Calculated properties

* Al₃Si₁₀P₃ [Pmm2]: r²SCAN+rVV10 modulus of rigidity 60 GPa, Young's modulus 149 GPa
* Re₈CuSi₅ [P4/mmm]: r²SCAN modulus of rigidity 145 GPa, Young's modulus 376 GPa
* ZnRuO₄ [P2/c]: r²SCAN modulus of rigidity 62 GPa, Young's modulus 164 GPa
* actinium phosphide (AcP) [Fm3̄m]: r²SCAN modulus of rigidity 44 GPa, Young's modulus 110 GPa
* Bi₄(O₂)F₁₀ [P1̄]: r²SCAN+rVV10 modulus of rigidity 34 GPa, Young's modulus 83 GPa
* Mg₃CdZn₂Te₆ [Cm]: r²SCAN+rVV10 modulus of rigidity 16 GPa, Young's modulus 43 GPa
* TiVO₃ [R3c]: r²SCAN+U modulus of rigidity 83 GPa, Young's modulus 217 GPa
* SrMg3Ag2 [P6/mmm]: r²SCAN modulus of rigidity 21 GPa, Young's modulus 54 GPa
* Fe2CoNi [Pmmm]: r²SCAN modulus of rigidity 66 GPa, Young's modulus 177 GPa
* SrCu₂Ge₂ [I4/mmm]: r²SCAN+rVV10 modulus of rigidity 50 GPa, Young's modulus 124 GPa
* ScTa₃O₆ [P6₃/mcm]: r²SCAN modulus of rigidity 129 GPa, Young's modulus 315 GPa
* Ca2AuP [Fm-3m]: r²SCAN modulus of rigidity 33 GPa, Young's modulus 84 GPa
* CdIn [I4₁md]: r²SCAN modulus of rigidity 9 GPa, Young's modulus 26 GPa
* InAl₄N₅ [I4̄]: r²SCAN+rVV10 modulus of rigidity 112 GPa, Young's modulus 282 GPa
* Ca₂Ti₃N₅ [R3̄m]: r²SCAN modulus of rigidity 157 GPa, Young's modulus 376 GPa
* Hf2ReB2 [P4/mbm]: GGA-PBEsol modulus of rigidity 181 GPa, Young's modulus 437 GPa
* Nd₃N₂S [P3̄m1]: r²SCAN modulus of rigidity 78 GPa, Young's modulus 193 GPa
* ScMnCo4Al2 [I41/amd]: r²SCAN modulus of rigidity 101 GPa, Young's modulus 248 GPa
* calcium metavanadate (CaV₂O₆) [Pbcn]: r²SCAN+U modulus of rigidity 54 GPa, Young's modulus 140 GPa
* Bi2CuO4 [P4/ncc]: r²SCAN+U modulus of rigidity 28 GPa, Young's modulus 72 GPa
* Ir₂Pt₆BeSi₃ [R3m]: r²SCAN modulus of rigidity 85 GPa, Young's modulus 227 GPa
* Ta₅ZnGe₂ [I4/mcm]: r²SCAN modulus of rigidity 118 GPa, Young's modulus 297 GPa
* ZnMoO2 [P42/mmc]: r²SCAN+U modulus of rigidity 37 GPa, Young's modulus 101 GPa
* BeGeB₂P₄ [I4̄]: r²SCAN modulus of rigidity 107 GPa, Young's modulus 250 GPa
* ScTiN2 [Fd-3m]: r²SCAN modulus of rigidity 194 GPa, Young's modulus 465 GPa
* Sc₃BiSb₂ [Immm]: r²SCAN modulus of rigidity 39 GPa, Young's modulus 99 GPa
* LiMoF₄ [P2₁/c]: r²SCAN+U+rVV10 modulus of rigidity 26 GPa, Young's modulus 69 GPa
* LiCuS₂ [Pnnm]: r²SCAN modulus of rigidity 24 GPa, Young's modulus 61 GPa
* sodium pentazolate (NaN₅) [C2/c]: r²SCAN+rVV10 modulus of rigidity 6 GPa, Young's modulus 17 GPa
* KCoPt₂O₆ [P3̄1m]: r²SCAN+U modulus of rigidity 33 GPa, Young's modulus 86 GPa
* Ag₂ZnSiO₄ [Pc]: r²SCAN modulus of rigidity 18 GPa, Young's modulus 51 GPa
* Ba₂SbF₇ [P2₁/c]: r²SCAN+rVV10 modulus of rigidity 27 GPa, Young's modulus 68 GPa